DFT results

AsLiO<sub>5</sub>Ti (space group P2<sub>1</sub>/c) | r²SCAN+rVV10 | splitting between the lowest and next conduction bands at the conduction band minimum: 0.00 eV | minimum energy spacing between the highest and second-highest valence bands near the band edge: 0.00 eV | hole effective mass in the lightest direction: 1.40 m_0 | maximum eigenvalue of the hole effective-mass tensor: 15.46 m_0 | abs(E<sub>v</sub>↑ − E<sub>v</sub>↓): 0.00 eV | energy separation between the highest and second-highest valence bands at the VBM k-point: 0.12 eV
alpha-quartz SiO2 (space group P3221) | r2SCAN meta-GGA | splitting between the lowest and next conduction bands at the conduction band minimum: 3.49 eV | minimum energy spacing between the highest and second-highest valence bands near the band edge: 0.05 eV | hole effective mass in the lightest direction: 2.42 m_0 | maximum eigenvalue of the hole effective-mass tensor: 9.63 m_0 | abs(E<sub>v</sub>↑ − E<sub>v</sub>↓): 0.00 eV | energy separation between the highest and second-highest valence bands at the VBM k-point: 0.44 eV